1. substitutional Co (Si site) at the (011) twin boundary of NiSi in the MnP structure, 1.51 solute atoms per nm²: RPBE (remark: not checked against measurements; the solute's site lies off the boundary plane) E<sub>seg</sub> (best site, relative to the matching site in bulk NiSi, negative if bound) 0.12 eV